Calculated properties

According to B3LYP-D4/C-PCM with 12 explicit outer waters, the neutral complex [AsCl(OH)2] in water (singlet, trigonal-pyramidal structure) has an average bond distance r(As–Cl) of 2.322 Å, a ⟨r(As–OOH)⟩ of 1.783 Å, a number of H-bonds donated by the solute to the outer waters of 2 and a number of H-bonds accepted by the solute from the outer waters of 4.
According to B3LYP-D4/C-PCM with 12 explicit outer waters, [AsOCl(OH)]⁻(aq) (singlet, trigonal-pyramidal structure) has an average bond distance r(As–Cl) of 2.458 Å, a mean As–oxo bond distance of 1.700 Å, a ⟨r(As–OOH)⟩ of 1.807 Å, a number of H-bonds donated by the solute to the outer waters of 1 and a number of H-bonds accepted by the solute from the outer waters of 4.